MoCl5(a) → MoCl4(a) + Cl(a) on the Mo(110) surface with a preadsorbed silicon density of 10.7 atoms/nm² (slab area 1.12 × 10⁻¹⁴ cm² per cell) was studied in optB88-vdW//rev-vdW-DF2 (remark: the same calculation in rev-vdW-DF2 missed its lab check on clean surfaces' barriers; an adsorbed state may be short-lived; it may split as it lands; no saddle, as the path falls straight to the products), where its maximum energy along the proposed reaction path, relative to the adsorbed reactant equals 0.26 eV.
Within r²SCAN+rVV10//rev-vdW-DF2, the reaction MoO2Br* → MoOBr* + O* on Si-terminated Mo5Si3(110) (remark: the same calculation in rev-vdW-DF2 missed its lab check; the barrier may be far too high, as the top wasn't joined to the reactant; no saddle, as the path falls straight to the products) is found to have a maximum energy along the proposed reaction path, relative to the adsorbed reactant of 0.52 eV.
the reaction Ir(cyclo[CCH2CH2CHCHCH2CH2CH])* → Ir* + cyclo[CCH2CH2CHCHCH2CH2CH]* on Ir(211) precovered with 3.7 O per nm² (1.09 nm² cell) was studied in rev-vdW-DF2 (remark: this method missed its lab check on clean surfaces' barriers; no saddle, and the path may rise further), where its maximum energy along the proposed reaction path, relative to the adsorbed reactant equals 2.60 eV and its maximum energy along the proposed path relative to the separately adsorbed products equals 1.63 eV.